{"compound": "gas-phase dissociative electron attachment e⁻ + i-C4H10 → tBu + H⁻", "system": "parent molecule: isobutane", "method": "PBE0-D3(BJ)//ωB97X-D3(BJ)", "remark": "not checked against measurements", "0 K thermochemical threshold energy [eV]": 3.27}
{"compound": "bare α-Al2O3(0001)", "system": "ordered monolayer of the alcohol C10H5F17O (R-OH → RO* + H*, R = 1H,1H,2H,2H-perfluorodecyl, H* on a surface anion), 2.56 molecules per nm², 1 per cell", "method": "rev-vdW-DF2", "remark": "this kind of calculation missed its lab check", "monolayer height, measured from the uncoated surface's highest atom to the molecules' highest atom with H omitted [Å]": 10.1}
{"compound": "polar orthorhombic (Pca21) ZrO2 with Gd on 6.25% of the cation sites and compensating vacancies on 1.56% of the O sites", "system": "stress-free, one quasi-random Zr30Gd2O63 cell, uniform polarization reversal with the polar and spacer layers swapping roles", "method": "r²SCAN+rVV10", "mean displacement of the anion sublattice relative to the cation sublattice [Å]": 0.524, "average effective charge carried by an anion during switching [e]": -1.98}
{"compound": "adatom of H on the Se face on free-standing monolayer WSSe (Janus 2H)", "method": "rev-vdW-DF2", "remark": "the same atoms are lower as another defect; not checked against measurements", "binding energy of the free neutral atom to the sheet (positive if bound) [eV]": 0.45}
{"compound": "As dangling bond (back-bonds to one As, one Ga and one In) near Al₂O₃ on In₀.₅Ga₀.₅As(001) with an As-terminated surface", "system": "1.3 Å into the In0.5Ga0.5As from interface 1, the upper As-terminated (001) face of In0.5Ga0.5As against Al2O3, total charge 0, reaction: As-H + H2O → As-OH + H2", "method": "r2SCAN meta-GGA", "remark": "one path at one site in one model; an end point may not be fully relaxed; more than one step, with one saddle converged; not checked against measurements", "ΔE‡ (forward) [eV]": 1.59}
{"compound": "gas-phase negative ion formation via e⁻ + SiO(OH)₂ → Si(OH)₂ + O⁻", "method": "r²SCAN-D4//ωB97X-D3(BJ)", "remark": "not checked against measurements", "0 K thermochemical threshold energy [eV]": 4.39}
{"compound": "single Mo adatom on I-covered Cu(100) (θ_I = 0.25 ML)", "method": "transition-state theory on r²SCAN+rVV10", "remark": "not checked against measurements; a lower route may have been missed; the added element's arrangement is assumed", "rate constant k_hop(25 °C) per path, easiest direction [s⁻¹]": 6900, "rate constant k_hop(100 °C) per path, easiest direction [s⁻¹]": 390000, "rate constant k_hop(250 °C) per path, easiest direction [s⁻¹]": 3.9e+07, "rate constant k_hop(400 °C) per path, easiest direction [s⁻¹]": 5e+08}
{"compound": "otherwise H-covered Si(001)-2×1", "system": "band of the antisymmetric Si-H stretch of SiH2 bonded to Cl and Ge (one mode per cell) at the reacting site after the step SiH2Cl2(g) → SiH2Cl* + Cl* (at the two atoms of one dimer (bare Si and bare Ge)), 2.4 nm² cell", "method": "DFT (PBEsol)", "remark": "the product may have lower forms", "harmonic frequency [cm⁻¹]": 2146}
{"compound": "gas-phase dissociation SiCl2(NHMe2) → SiCl2 + HNMe2", "method": "r²SCAN-D4//ωB97X-D3(BJ)", "remark": "not checked against measurements", "energy required to break the bond at T = 0 K [eV]": 1.23}
{"compound": "gas-phase dissociation Zn(OiPr)2 → Zn(OiPr) + OiPr", "method": "PBE0-D3(BJ)//ωB97X-D3(BJ)", "remark": "not checked against measurements", "energy required to break the bond at T = 0 K [eV]": 3.47}
{"compound": "zirconium disilicide", "space_group": "Cmcm, #63", "system": "vacancies created by randomly removing Zr atoms, 11.8 per 100 lattice sites, or 35% of the Zr sites", "method": "DFT (PBEsol)", "remark": "many defects may have changed form on relaxing; a cell changed shape, which a film might not allow", "atomic RMSD from ideal lattice sites [Å]": 0.33, "largest principal strain against the perfect crystal at equal volume (in any cell, uncertain by up to 2 points) [%]": 3.5}
{"compound": "4H-silicon carbide", "system": "B–C defect pair (B_Si–Cᵢ), 4H polytype, charge 0, spin 1/2, on the hexagonal site of Si, about Cs symmetry, nucleus: C with 1 B at 1.58 Å and 3 Si at 1.86 to 1.95 Å, 2.49 Å from the atom with the most spin, mean of 2 alike", "method": "DD-PBE0 on HSE06 geometries", "¹³C isotropic hyperfine parameter a_iso [MHz]": 47.2, "¹³C anisotropic hyperfine parameter b (A∥ = a + 2b) [MHz]": 3.29, "Voronoi spin population of the atom [electrons]": 0.035}